First-principles data

compound & system & theory & remark & result \\
\hline
TS of the gas-phase oxygen-atom transfer IrCl(CO)2 + N2O → IrOCl(CO)2 + N2 & triplet path & ωB97X-D3(BJ) & - & breaking nitrogen–oxygen bond distance 1.59 angstrom; N-O Mayer bond order (breaking bond) 0.68; bond-forming Ir···O distance 2.15 angstrom; Mayer bond order of the incipient Ir···O bond 0.56 \\
transition state of the gas-phase oxygen transfer Ir(acac)(cod) + N2O → IrO(acac)(cod) + N2 & singlet path; acac: acetylacetonate, cod: 1,5-cyclooctadiene & ωB97X-D3(BJ) & spin-contaminated & breaking nitrogen–oxygen bond distance 1.56 angstrom; N-O Mayer bond order (breaking bond) 0.67; bond-forming Ir···O distance 2.11 angstrom; Mayer bond order of the incipient Ir···O bond 0.62 \\
transition state of the gas-phase oxygen transfer Mo(EtCp)2 + N2O → MoO(EtCp)2 + N2 & triplet path & ωB97X-D3(BJ) & - & breaking nitrogen–oxygen bond distance 1.48 angstrom; N-O Mayer bond order (breaking bond) 0.81; bond-forming Mo···O distance 2.05 angstrom; Mayer bond order of the incipient Mo···O bond 0.64 \\